DFT (PBEsol) run on MgTl2SnS4 in I-42m, Sb substituting for Sn, 1 in 4 finished: substitution energy = 1.46 eV
hybrid DFT (HSE06) run on AgPd4La2Sb3 in C222, No. 21, Bi_Sb (5-fold site), 1 in 9 finished: density of states within about 0.4 eV of the Fermi level = 0.293 states/eV per atom